DFT results

additional iridium atom in the amorphous Al<sub>2</sub>SiO<sub>5</sub> matrix, q = +3, E<sub>F</sub> = E<sub>g</sub>/2 above the VBM, average of the lowest-energy sites of all cells by HSE06 on r²SCAN geometries (remark: not checked against measurements; a learned potential made the glass) → insertion energy relative to an isolated Ir atom -0.58 eV
TaSi2 [P6222], interstitial B, most stable site, B next to 4 Si and 4 Ta, B taken from B2H6 with release of H2 by RPBE on rescaled r²SCAN geometries (remark: not checked against measurements) → solution energy E<sub>sol</sub> excluding zero-point energy 1.74 eV, solution energy E<sub>sol</sub> with r²SCAN ZPE 1.42 eV
W [#223], Rh at an interstitial site (Rh<sub>i</sub>) by PBEsol on r²SCAN geometries (remark: not checked against measurements) → dissolution energy of Rh, referenced to bulk Rh 6.60 eV
Ti<sub>3</sub>SiC<sub>2</sub> [#194], Zn dopant on a Si site (Zn<sub>Si</sub>) by r2SCAN meta-GGA (remark: not checked against measurements) → heat of solution of zinc (references: bulk Zn and bulk Si) 0.62 eV
TiB<sub>2</sub> [#191], C trapped at a vacancy of Ti, C in 3-fold B coordination, displaced host B, vacancy-formation cost included, C sourced from CH<sub>4</sub> → H<sub>2</sub> release, removed Ti to elemental Ti by RPBE on rescaled r²SCAN geometries (remark: not checked against measurements) → solution energy E<sub>sol</sub> excluding zero-point energy 8.84 eV, solution energy E<sub>sol</sub> with r²SCAN ZPE 8.31 eV
RhSi [#62], vanadium dopant on a Rh site, chemical-potential range limited by precipitation of the pure elements or by vacancies forming spontaneously, without other compounds as competing phases by RPBE on r²SCAN geometries (remark: not checked against measurements) → heat of solution of bulk vanadium at the Rh-rich limit 1.42 eV, heat of solution of bulk vanadium at the Si-rich limit -0.16 eV
MoC [#187], Ag dopant on a Mo site (Ag<sub>Mo</sub>) by RPBE on r²SCAN geometries (remark: not checked against measurements) → heat of solution of silver (references: bulk Ag and bulk Mo) 5.07 eV
HfC [#225], Ag dopant on a C site (Ag<sub>C</sub>), chemical-potential range limited by precipitation of the pure elements or by vacancies forming spontaneously, without other compounds as competing phases by optB86b-vdW on r²SCAN geometries (remark: not checked against measurements) → heat of solution of bulk silver at the Hf-rich limit 3.67 eV, heat of solution of bulk silver at the C-rich limit 5.09 eV
amorphous GeSe2, one H2 molecule, at one cell's lowest site, centred 3.15 Å from the nearest atom of the undisturbed glass, closest contact H to Se 3.05 Å by PBE0-D3(BJ) on r²SCAN+rVV10 geometries (remark: not checked against measurements; a learned potential made the glass) → solution energy E<sub>sol</sub> (gas-phase reference, negative = bound) -0.14 eV
Ti<sub>2</sub>AlN [#194], Mn dopant on an Al site (Mn<sub>Al</sub>) by r2SCAN meta-GGA (remark: not checked against measurements) → heat of solution of manganese (references: bulk Mn and bulk Al) 0.96 eV
V<sub>2</sub>N [#162], O at an interstitial site (O<sub>i</sub>), minimum-energy position, for H<sub>2</sub>O decomposing to dissolved O and free H<sub>2</sub> by PBEsol on rescaled r²SCAN geometries (remark: not checked against measurements) → solution energy E<sub>sol</sub> excluding zero-point energy 0.26 eV, solution energy E<sub>sol</sub> with r²SCAN ZPE 0.05 eV
NbC [#225], Pt dopant on a Nb site (Pt<sub>Nb</sub>), chemical-potential range limited by precipitation of the pure elements or by vacancies forming spontaneously, without other compounds as competing phases by optB86b-vdW on r²SCAN geometries (remark: not checked against measurements) → heat of solution of bulk platinum at the Nb-rich limit 3.82 eV, heat of solution of bulk platinum at the C-rich limit 3.69 eV